Simulation summary

When POBr (P4/nmm) is calculated with HSE06+D3(BJ), the volume is 15.4 Å³ per atom.
We ran GGA-PBEsol on LaPtGe$_{3}$ (I4mm) (uniaxial [001] strain of +3%) and found that its lowest optical phonon at the zone centre (negative if imaginary) is 76.63 cm⁻¹.
When Li2CdSiSe2STe (Cm) is calculated with r²SCAN, the static dielectric constant is 8.4.
We ran GGA-PBEsol on Mg$_{3}$La (P6$_{3}$/mmc) and found that its resistivity from phonons at 300 K (in the basal plane) is 133.7 μΩ cm, its resistivity from phonons at 300 K (along c) is 90.50 μΩ cm, its electron-phonon coupling constant λ is 0.519 and its electrons' mean free path at 300 K is 2.346 nm.